DFT results

optB88-vdW predicts that RbPtO6Cl [#149] (+1% uniaxial strain along [0001]) has a total energy per atom referenced to zero strain of 0.290 meV per atom and an applied uniaxial stress (σ > 0 for tension) of 0.611 GPa.
PET-OMat-S+D3(BJ) (machine-learned potential) gives CdMgSSe [#160] (+1.5% biaxial strain in the (0001) plane) a total energy per atom referenced to zero strain of 3.135 meV per atom and an average of the two in-plane principal stresses (tension taken as positive) of 1.314 GPa.
DFT-r2SCAN gives MgZnO2 [#12] (-3% uniaxial strain along [010]) a total energy per atom referenced to zero strain of 7.888 meV per atom and an applied uniaxial stress (σ > 0 for tension) of -8.974 GPa.
SevenNet-0 (machine-learned potential) gives InB3N4 [#215] (+1% biaxial strain in the (111) plane) a total energy per atom referenced to zero strain of 2.285 meV per atom and an average of the two in-plane principal stresses (tension taken as positive) of 4.593 GPa.
PBEsol+D3(BJ) predicts that Mg2Zn2S3Te [#160] (-0.75% biaxial strain in the (0001) plane) has a total energy per atom referenced to zero strain of 0.966 meV per atom and an average of the two in-plane principal stresses (tension taken as positive) of -0.856 GPa.
MEAM (force field) predicts that CoPd3 [P4/mmm] (+2% biaxial strain in the (001) plane, other dimensions held) has a total energy per atom referenced to zero strain of 16.41 meV per atom and an average of the two in-plane principal stresses (tension taken as positive) of 8.979 GPa.
DFT-r2SCAN gives SrPb3S4 [#166] (+1% uniaxial strain along [1-100], other dimensions held) a total energy per atom referenced to zero strain of 0.794 meV per atom and an applied uniaxial stress (σ > 0 for tension) of 0.935 GPa.
PET-OMat-S (machine-learned potential) predicts that ZnIn2Se4 [P-42m] (+1% biaxial strain in the (001) plane) has a total energy per atom referenced to zero strain of 0.765 meV per atom and an average of the two in-plane principal stresses (tension taken as positive) of 0.430 GPa.
PET-MAD-S 1.6 (machine-learned potential) gives Pd9AlIn2 [Immm] (+0.8% biaxial strain in the (001) plane) a total energy per atom referenced to zero strain of 1.098 meV per atom and an average of the two in-plane principal stresses (tension taken as positive) of 1.346 GPa.
rVV10 gives dehydroxylated pyrophyllite (Al2Si4O11) [P-1] (-0.75% uniaxial strain along [010]) a total energy per atom referenced to zero strain of 0.350 meV per atom and an applied uniaxial stress (σ > 0 for tension) of -1.131 GPa.
DFT-PBEsol predicts that ZrSiO4 [I41/amd] (+1% biaxial strain in the (110) plane) has a total energy per atom referenced to zero strain of 1.984 meV per atom and an average of the two in-plane principal stresses (tension taken as positive) of 3.114 GPa.
PET-OMat-S (machine-learned potential) predicts that Ba2Ag5LaSe5S [#8] (+0.5% biaxial strain in the (010) plane) has a total energy per atom referenced to zero strain of 0.305 meV per atom and an average of the two in-plane principal stresses (tension taken as positive) of 0.369 GPa.